Compound & Space group & Theory & Calculated E_g [eV] \\
\hline
Ga2SiS & I-42d, tetragonal & hybrid DFT (HSE06) & 2.09 \\